DFT results

initially bare Mo(211), after adsorbing 12.4 N per nm², 0.97 nm² cell by RPBE//r2SCAN+rVV10 (remark: a rebuilt layer, which a real surface needn't reach; r2SCAN+rVV10 missed its lab check on level shifts; r2SCAN+rVV10's magnetism here may be an artefact) → work function 4.70 eV, change in work function from the unmodified surface 0.77 eV